Computed values

| Compound | Case | Theory | Remark | ⁷¹Ga quadrupolar coupling constant C_Q [MHz] | Asymmetry parameter of the nuclear quadrupole interaction |
|---|---|---|---|---|---|
| amorphous InGaZnO4 of low density (5.53 g/cm³) | Ga atom (bonded to 4 O at 1.83 to 1.88 Å), defect-free, quenched sample 7 | DFT-r2SCAN | such values missed their lab check; a learned potential made the glass | 17.8 | 0.69 |